At the HSE06+SOC level, hole carriers in trigonal BiAlTeO6 (P312) shows a peak τ-scaled power factor σS²/τ at 300 K of 8.5 ×10¹⁰ W/(m K² s), a peak τ-scaled power factor σS²/τ at 600 K of 31 ×10¹⁰ W/(m K² s) and a peak τ-scaled power factor σS²/τ at 900 K of 57 ×10¹⁰ W/(m K² s).
At the r2SCAN level, YScW2N6 (C2/c) shows a wavenumber of the highest-lying longitudinal polar phonon of 1054 1/cm.